r2SCAN+DMFT at 600 K with a fixed double counting predicts that Co3Fe2Mn in #123 has a relative resistivity variation (assumed scattering rate 1/τ → 0.1/τ) of 6 %, a DMFT-calculated S²/ρ in the PM phase at 600 K of 0.6 μW/(cm K²) and a κ_e(600 K) from paramagnetic DMFT of 15.2 W m⁻¹ K⁻¹.
r2SCAN+DMFT at 600 K with a fixed double counting gives Fe2Co3Ge in P-3m1 a relative resistivity variation (assumed scattering rate 1/τ → 0.1/τ) of 6 %, a DMFT-calculated S²/ρ in the PM phase at 600 K of 4.3 μW/(cm K²) and a κ_e(600 K) from paramagnetic DMFT of 10.3 W m⁻¹ K⁻¹.
PBEsol+DMFT at 600 K with a fixed double counting gives MnO6RuSr2 in #87 (double counting: fixed, bands: pbesol, kelvin: 600) a relative resistivity variation (assumed scattering rate 1/τ → 0.1/τ) of 12 %, a DMFT-calculated S²/ρ in the PM phase at 600 K of 0.8 μW/(cm K²) and a κ_e(600 K) from paramagnetic DMFT of 3.0 W m⁻¹ K⁻¹.
r2SCAN+DMFT at 600 K gives delafossite silver nickelate in #166 a relative resistivity variation (assumed scattering rate 1/τ → 0.1/τ) of 18 % and a κ_e(600 K) from paramagnetic DMFT of 6.5 W m⁻¹ K⁻¹.
PBEsol+DMFT at 600 K with a fixed double counting gives A-site-ordered perovskite BiCu3Mn4O12 (double counting: fixed, bands: pbesol, kelvin: 600) a relative resistivity variation (assumed scattering rate 1/τ → 0.1/τ) of 11 %, a DMFT-calculated S²/ρ in the PM phase at 600 K of 3.1 μW/(cm K²) and a κ_e(600 K) from paramagnetic DMFT of 2.3 W m⁻¹ K⁻¹.
r2SCAN+DMFT at 600 K with a fixed double counting gives Heusler Co2MnGa in Fm-3m a relative resistivity variation (assumed scattering rate 1/τ → 0.1/τ) of 12 % and a κ_e(600 K) from paramagnetic DMFT of 7.8 W m⁻¹ K⁻¹.
r2SCAN+DMFT at 600 K with a fixed double counting predicts that Co3Ga2Mn3 in #160 (double counting: fixed, bands: r2scan, kelvin: 600) has a relative resistivity variation (assumed scattering rate 1/τ → 0.1/τ) of 4 %, a DMFT-calculated S²/ρ in the PM phase at 600 K of 0.4 μW/(cm K²) and a κ_e(600 K) from paramagnetic DMFT of 6.5 W m⁻¹ K⁻¹.
r2SCAN+DMFT at 600 K with J = 0.55 eV and a fixed double counting predicts that Co4GaGeMn2 in #166 (j: 0.55, double counting: fixed, bands: r2scan, kelvin: 600) has a relative resistivity variation (assumed scattering rate 1/τ → 0.1/τ) of 15 %, a DMFT-calculated S²/ρ in the PM phase at 600 K of 1.6 μW/(cm K²) and a κ_e(600 K) from paramagnetic DMFT of 8.5 W m⁻¹ K⁻¹.
r2SCAN+DMFT at 600 K with a fixed double counting gives TbMn6Sn4Ge2 in P6/mmm a relative resistivity variation (assumed scattering rate 1/τ → 0.1/τ) of 1 %, a DMFT-calculated S²/ρ in the PM phase at 600 K of 0.1 μW/(cm K²) and a κ_e(600 K) from paramagnetic DMFT of 6.4 W m⁻¹ K⁻¹.
r2SCAN+DMFT at 600 K with a fixed double counting gives AlFe5Mn2 in #139 a relative resistivity variation (assumed scattering rate 1/τ → 0.1/τ) of 8 %, a DMFT-calculated S²/ρ in the PM phase at 600 K of 0.0 μW/(cm K²) and a κ_e(600 K) from paramagnetic DMFT of 15.8 W m⁻¹ K⁻¹.
r2SCAN+DMFT at 600 K with a fixed double counting gives Co3Fe5 in #229 a relative resistivity variation (assumed scattering rate 1/τ → 0.1/τ) of 10 %, a DMFT-calculated S²/ρ in the PM phase at 600 K of 0.0 μW/(cm K²) and a κ_e(600 K) from paramagnetic DMFT of 19.4 W m⁻¹ K⁻¹.
r2SCAN+DMFT at 600 K with J = 0.62 eV and a fixed double counting predicts that Mn3Co4Ga in I4/mmm (j: 0.62, double counting: fixed, bands: r2scan, kelvin: 600) has a relative resistivity variation (assumed scattering rate 1/τ → 0.1/τ) of 4 %, a DMFT-calculated S²/ρ in the PM phase at 600 K of 0.0 μW/(cm K²) and a κ_e(600 K) from paramagnetic DMFT of 10.7 W m⁻¹ K⁻¹.